First-principles data

Calculations on SrZrSi2O7 (C2) (-1% biaxial strain in the (001) plane) with HSEsol yield a theoretical energy gap of 6.47 eV.
With RS-DDH+SOC, we obtain for monoclinic Pb2Sn2HgS5 (#8) (+1.5% (010) biaxial strain) a theoretical energy gap of 0.82 eV.
Calculations on trigonal RbNaPtF6 (#149) with SOGGA yield a theoretical energy gap of 2.77 eV.
With HSE06 hybrid DFT, we obtain for rhombohedral CaLaSe2 (#166) a theoretical energy gap of 0.00 eV.
Calculations on Al4CN2O (I-42m) with HSE06 hybrid DFT yield a theoretical energy gap of 3.04 eV.
With DD-r2SCANH, we obtain for tetragonal Na3H2F (#139) a theoretical energy gap of 7.21 eV.
With DFT (PBEsol), we obtain for triclinic LuIn3O4F4 (#1) a theoretical energy gap of 1.57 eV.
Calculations on monoclinic Hf2PtSe3Te3 (#8) (under uniaxial strain of -2% in the [010] direction) with HSE06+D3(BJ) yield a theoretical energy gap of 0.65 eV.
With HSE06 hybrid DFT, we obtain for hexagonal NbCuAg (#194) a theoretical energy gap of 0.00 eV.
With SG4, we obtain for orthorhombic barium tin tetrafluoride (#38) (constrained to the BaGeF4 lattice) a theoretical energy gap of 2.99 eV.
With r2SCAN meta-GGA, we obtain for orthorhombic Ga3NAs2 (#25) a theoretical energy gap of 0.00 eV.
With HISS+SOC, we obtain for tetragonal K2Bi2O2SSe (#99) a theoretical energy gap of 1.40 eV.
With HSE06 hybrid DFT, we obtain for orthorhombic CaYPt2 (#38) a theoretical energy gap of 0.00 eV.
Calculations on rhombohedral ordered In0.8Ga0.2As0.8Sb0.2 (#160) with HSE06 hybrid DFT yield a theoretical energy gap of 0.00 eV.
With HSE06 hybrid DFT, we obtain for tetragonal Mg5OSe4 (#119) a theoretical energy gap of 3.63 eV.
With PBEsol+SOC, we obtain for NaCl-type baria (ε = +2.4% along [001], all other strain components zero) a theoretical energy gap of 1.82 eV. As measured, unstrained BaO (rocksalt, Fm-3m) has a band gap of 4.0 eV.